| crystal | system | theory | remark | result |
|---|---|---|---|---|
| wet-etch step in which aqueous NH2OH, reacting through its O, breaks the In-O bond of In(OH)2(H2O)-OIn(OH)2(H2O) (cluster model for In2O3) | 3 extra explicit H2O, [etchant] = 1 M, incoming ligand coordinates to the metal first | ωB97M-V/C-PCM//B3LYP-D4 | this method missed its lab check; the metal has fewer neighbors than in many solids, so may react far more easily than its film; the metal may hold too few waters; ωB97M-V's barriers on metals are below measured ones; forms with a further bridge, which can be much lower, were left out | ΔG‡(25 °C, largest rise from reactants or any earlier minimum, incl. off-path) 70.6 kJ/mol; log10 of the pseudo-first-order Eyring rate constant per bond in s⁻¹ at 25 °C and 1 mol/L etchant 0.4 |
| rupture of the Si–N linkage upon H2PO4⁻ attack on SiF3–N(SiH3)2 (a molecular model of silicon nitride) in aqueous media | with 3 extra explicit water molecules and 1 M etchant, via an associative route other than the lowest route identified | LC-ωPBE-D3(BJ)/SMD//B3LYP-D4 | this method missed its lab check; ωB97M-V's Si-N barriers are far below those from measured etch rates | Gibbs free energy of activation ΔG‡ at 25 °C for the greatest climb from the reactants or any previously reached minimum 46.5 kJ/mol |
| Si–O bond cleavage in the silicon oxynitride cluster model Si(NH2)2(OH)-OSiH3 by OH⁻ in aqueous solution | microsolvated by 3 extra waters, 1 mol/L etchant, associative route | ωB97M-V/C-PCM//B3LYP-D4 | this method missed its lab check | Gibbs free energy of activation ΔG‡ at 25 °C for the greatest climb from the reactants or any previously reached minimum 49.4 kJ/mol; log10 of the pseudo-first-order Eyring rate constant per bond in s⁻¹ at 25 °C and 1 mol/L etchant 4.1 |
| cleavage of the Si-N bond in Si(NHSiH3)(NH2)2-NH2 (a Si3N4 model cluster) by aqueous F⁻ | microsolvated by 3 extra waters, 1 mol/L etchant, associative route | PBE0-D3(BJ)/SMD//B3LYP-D4 | this method missed its lab check; ωB97M-V's Si-N barriers are far below those from measured etch rates | Gibbs free energy of activation ΔG‡ at 25 °C for the greatest climb from the reactants or any previously reached minimum 70.5 kJ/mol; log10 of the pseudo-first-order Eyring rate constant per bond in s⁻¹ at 25 °C and 1 mol/L etchant 0.4 |
| the aqueous oxidation of the In-P bond of In(OH)2(H2O)-PH2 (a cluster model of InP) by HO2⁻ | 3 further explicit waters, etchant at 1 mol/L, multistep oxidation | ωB97M-V/C-PCM//B3LYP-D4 | this method missed its lab check; B3LYP-D4 and ωB97M-V disagree, so the saddle may be misplaced; probably too high, as this functional overestimates saddles with a long O-O bond; the metal has fewer neighbors than in many solids, so may react far more easily than its film; the metal may hold too few waters; ωB97M-V's barriers on metals are below measured ones | Gibbs free energy of activation ΔG‡ at 25 °C for the greatest climb from the reactants or any previously reached minimum 120.0 kJ/mol; log10 of the pseudo-first-order Eyring rate constant per bond in s⁻¹ at 25 °C and 1 mol/L etchant -8.2 |
| aqueous-phase hydrolysis of the Si-Ge linkage by water in the SiH(GeH3)F-GeH3 cluster representing SiGe | microsolvated by 3 additional waters, in pure water, associative channel | ωB97M-V/C-PCM//B3LYP-D4 | this method missed its lab check; ωB97M-V's barriers for Ge and SiGe are far above those from measured etch rates | Gibbs free energy of activation ΔG‡ at 25 °C for the greatest climb from the reactants or any previously reached minimum 87.0 kJ/mol; decadic logarithm of the Eyring–Polanyi rate per bond in s⁻¹ at 25 °C in neat water -2.4 |
| the aqueous cleavage of the Si-O bond of Si(OH)3-OSiF3 (a cluster model of SiO2) by water (helped by H3PO4) | 3 further explicit waters, etchant at 1 mol/L, an alternative to the lowest path found, associative path | r2SCAN-D4/SMD//B3LYP-D4 | this method missed its lab check | Gibbs free energy of activation ΔG‡ at 25 °C for the greatest climb from the reactants or any previously reached minimum 69.1 kJ/mol |
| aqueous oxidation of the Si-Si bond of SiH-Si under the dimer of a nine-atom cage cut from Si(100) and capped with H (a cluster model of silicon) by H2O2 | 3 extra explicit H2O, [etchant] = 1 M, multistep oxidation pathway | ωB97M-V/C-PCM//B3LYP-D4 | this method missed its lab check | Gibbs free energy of activation ΔG‡ at 25 °C for the greatest climb from the reactants or any previously reached minimum 138.2 kJ/mol; log10 of the pseudo-first-order Eyring rate constant per bond in s⁻¹ at 25 °C and 1 mol/L etchant -11.4 |
| the aqueous cleavage of the Si-N bond of SiF3-NHSiH3 (a cluster model of silicon nitride) by two HF | 3 further explicit waters, etchant at 1 mol/L, its parts already together, associative path | r2SCAN-D4/SMD//B3LYP-D4 | this method missed its lab check; rough, as its top isn't a saddle; ωB97M-V's Si-N barriers are far below those from measured etch rates | Gibbs free energy of activation ΔG‡ at 25 °C for the greatest climb from the reactants or any previously reached minimum 41.6 kJ/mol; log10 of the Eyring rate constant per bond (s⁻¹) at 25 °C and 1 M preassociated etchant 5.5 |
| rupture of the Si–N linkage upon HF2⁻ attack on Si(NH2)2F–NHSiH3 (a molecular model of silicon nitride) in aqueous media | 1 further explicit water, etchant at 1 mol/L, associative path | PBE0-D3(BJ)/SMD//B3LYP-D4 | this method missed its lab check; probably overstates the barrier, as another protonated group would leave first; with so few waters the separated reactants lie too high, so the etchant seems too reactive; ωB97M-V's Si-N barriers are far below those from measured etch rates | Gibbs free energy of activation ΔG‡ at 25 °C for the greatest climb from the reactants or any previously reached minimum 54.2 kJ/mol; log10 of the pseudo-first-order Eyring rate constant per bond in s⁻¹ at 25 °C and 1 mol/L etchant 3.3 |
| HF2⁻-mediated Si–Si scission of SiH(GeH3)2-SiH3 (a cluster representing SiGe) in aqueous medium | 3 extra explicit H2O, [etchant] = 1 M, direct, adduct-free alternative to the lowest pathway found | PBE0-D3(BJ)/SMD//B3LYP-D4 | this method missed its lab check | Gibbs free energy of activation ΔG‡ at 25 °C for the greatest climb from the reactants or any previously reached minimum 129.6 kJ/mol |
| aqueous-phase scission of the germanium–silicon bond in GeH2(SiH3)-SiH3 (a molecular model for SiGe) by the F⁻ ion | direct reaction in 1 M etchant without forming an adduct, 3 extra explicit solvent waters | DLPNO-CCSD(T)/CBS//B3LYP-D4 plus ωB97M-V/SMD solvation | this method missed its lab check; ωB97M-V's barriers for Ge and SiGe are far above those from measured etch rates | Gibbs free energy of activation ΔG‡ at 25 °C for the greatest climb from the reactants or any previously reached minimum 187.1 kJ/mol; log10 of the pseudo-first-order Eyring rate constant per bond in s⁻¹ at 25 °C and 1 mol/L etchant -20.0 |
| Ta-O scission by HOAc (aqueous, Ta2O5 modeled as the cluster TaO(OH)2-OTaO(OH)2) | 3 extra explicit H2O, [etchant] = 1 M, incoming ligand coordinates to the metal first | r2SCAN-D4/SMD//B3LYP-D4 | this method missed its lab check; the metal has fewer neighbors than in many solids, so may react far more easily than its film; the metal may hold too few waters; ωB97M-V's barriers on metals are below measured ones; forms with a further bridge, which can be much lower, were left out | Gibbs free energy of activation ΔG‡ at 25 °C for the greatest climb from the reactants or any previously reached minimum 73.0 kJ/mol; log10 of the pseudo-first-order Eyring rate constant per bond in s⁻¹ at 25 °C and 1 mol/L etchant 0.0 |
| rupture of the Si–N linkage upon OH⁻ attack on Si(NHSiH3)(NH2)2–NH2 (a molecular model of silicon nitride) in aqueous media | microsolvated by 3 extra waters, 1 mol/L etchant, associative route | ωB97M-V/SMD//B3LYP-D4 | this method missed its lab check; ωB97M-V's Si-N barriers are far below those from measured etch rates | Gibbs free energy of activation ΔG‡ at 25 °C for the greatest climb from the reactants or any previously reached minimum 61.1 kJ/mol; log10 of the pseudo-first-order Eyring rate constant per bond in s⁻¹ at 25 °C and 1 mol/L etchant 2.1; log10 k_Eyring (second order, per bond, k in L mol⁻¹ s⁻¹, dilute limit, 25 °C) 2.1 |
| cleavage by aqueous H3PO4 of the Si–N bond of Si(NH2)2-NH in cyclic Si(NH2)2NH(SiH2NH), a cluster model for silicon nitride | 3 extra explicit H2O, [etchant] = 1 M, direct, adduct-free alternative to the lowest pathway found | PBE0-D3(BJ)/SMD//B3LYP-D4 | this method missed its lab check; rough, as a constrained structure stands in for a saddle; ωB97M-V's Si-N barriers are far below those from measured etch rates | Gibbs free energy of activation ΔG‡ at 25 °C for the greatest climb from the reactants or any previously reached minimum 20.8 kJ/mol |
| aqueous cleavage of the B-O bond of B(OH)2-OSi(OH)3 (a cluster model of borosilicate glass) by HF with H3PO4 | 3 more waters included explicitly, 1 mol dm⁻³ etchant with its components already associated, proceeds associatively | ωB97M-V/C-PCM//B3LYP-D4 | this method missed its lab check | Gibbs free energy of activation ΔG‡ at 25 °C for the greatest climb from the reactants or any previously reached minimum 56.9 kJ/mol; log10 of the Eyring rate constant per bond (s⁻¹) at 25 °C and 1 M preassociated etchant 2.8 |